First-principles data

Crystal; Space group; System; Functional; Remark; E_f [eV]
GeSiC2; R3m; neutral Cu interstitial, 28-atom cell, from the pure elements; PBEsol; doubtful: it includes the strain energy of another functional's geometry; 3.96
Hg6SSe2Te3; P3m1; neutral Se-site vacancy (V_Se) (site 1 of 2), 36-atom cell, from the pure elements; r2SCAN; -; 1.51
Ga4PAs3; I-42m; neutral As-site vacancy (V_As) (site 2 of 2), 32-atom cell, from the pure elements; PBE+D3; doubtful: it includes the strain energy of another functional's geometry; 3.21
HfSTe; P-6m2; neutral Te-on-S antisite (Te_S), 24-atom cell, from the pure elements; optB88-vdW; -; 1.23
Cd3SeTe2; P3m1; neutral Se-site vacancy (V_Se), 24-atom cell, from the pure elements; BLYP; doubtful: it includes the strain energy of another functional's geometry; 2.35
rock-salt LiBr; -; neutral Li-site vacancy (V_Li), 54-atom cell, Br-rich; PET-OMat-S (machine-learned potential); -; -1.16
VTiGe4; F222; neutral Ti-site vacancy (v_Ti), 36-atom cell, from the pure elements; AM05; doubtful: it includes the strain energy of another functional's geometry; 2.79
Heusler SnAg2Li; Fm-3m; neutral Sn-site vacancy (V_Sn), 32-atom cell, from the pure elements; MACE-MPA-0 (machine-learned potential); -; 1.28
In4BAs2Sb3; Cm; neutral In-on-As antisite (In_As) (site 2 of 2), 30-atom cell, from the pure elements; PBEsol; -; 1.84
Al3InN4; P3m1; neutral N-site vacancy (V_N) (site 3 of 4), 32-atom cell, from the pure elements; PBEsol; -; 5.30
PbSrGe2O6; P4/mmm; neutral native O interstitial (O_i), 30-atom cell, from the pure elements; SevenNet-l3i5 (machine-learned potential); -; 0.92
K3BaSe2Cl; P4/mmm; neutral K interstitial, 28-atom cell, from the pure elements; PBEsol; doubtful; 1.07
Ge3Si3N8; C2; neutral Si-site vacancy (V_Si) (site 1 of 2), 28-atom cell, from the pure elements; PBE; -; 9.80
AlGa4P3As2; Cm; neutral P-on-As antisite (P_As), 30-atom cell, from the pure elements; PBE; -; -0.16
AuTa5S; F-43m; neutral Au-site vacancy (V_Au), 28-atom cell, from the pure elements; PBE; -; 2.21
Al2GaInSb4; I-42m; neutral Ga-on-Al antisite (Ga_Al), 32-atom cell, from the pure elements; PET-MAD-S 1.6 (machine-learned potential); -; 0.07